r2SCAN+rVV10 run on Eu2GeI6 [No. 162] finished: exfoliation energy = 10.8 meV/Å², exfoliation energy = 64 meV/atom, exfoliation energy from a better stacking = 11.1 meV/Å²
r2SCAN run on zirconium gallium carbide Zr2GaC [No. 166], (10-11) face, terminated by Ga over Zr finished: work function = 3.54 eV
r2SCAN run on (10-1) Ca4SiN4 surface [No. 14], terminated by Si over N finished: surface energy = 1.23 J/m²
r2SCAN run on niobium cobalt arsenide NbCoAs [No. 62], dilute Mn solute (remark: it replaces Nb; with a chemical potential of -1.17 eV for the replaced atom) finished: heat of solution from its element = -0.47 eV
r2SCAN run on FeNi intermetallic [No. 12], (20-1) face, terminated by Ni over Fe finished: tensile surface stress averaged over directions = 1.9 N/m
r2SCAN with HSE06 band edges run on Na3Sn2ClF6 [No. 167], V_{Na}, 12c (0, 0, 0.18) finished: emission width at 300 K (electron capture at charge 0) = 0.75 eV
r2SCAN run on thorium orthogermanate (ThGeO4) [No. 141], (101) face, terminated by Th over 2 O finished: filled surface states above valence top = 0.36 eV, empty surface states below conduction bottom = 0.23 eV, tensile surface stress averaged over directions = 0.8 N/m
r2SCAN run on (001) Sr2CuFeO3S surface [No. 129], terminated by a half layer of Cu over S finished: tensile surface stress averaged over directions = -1.0 N/m
r2SCAN+U run on strontium yttrium iron oxide Sr3YFeO6 [No. 167], (10-11) face, terminated by a half layer of Fe over O finished: filled surface states above valence top = 0.31 eV, empty surface states below conduction bottom = 1.26 eV, tensile surface stress averaged over directions = -0.3 N/m
r2SCAN run on lithium gadolinium chloride LiGdCl4 [No. 88], (101) face, terminated by Cl over Li finished: surface energy = 0.26 J/m²
r2SCAN run on gallium tin oxide Ga2SnO4 [No. 40], (120) face, terminated by a half layer of O over O and Ga finished: computed gap at face = 1.83 eV
HSE06 run on Cs3Y(PO4)2 [No. 4], vanadium at the Y position, at (0.16, 0.15, 0.66), Wyckoff 2a finished: transition level above valence band (+2/+1) = 0.73 eV, transition level below conduction band (+2/+1) = 5.52 eV, transition level above valence band (+1/0) = 2.05 eV, transition level below conduction band (+1/0) = 4.20 eV, transition level above valence band (0/-1) = 4.06 eV, transition level below conduction band (0/-1) = 2.20 eV